First-principles data

intermetallic CrRh (Pmma) by DFT (LDA) => density of states within about 0.2 eV of the Fermi level 1.026 states/eV per atom, mean Fermi velocity 3.441 10⁵ m/s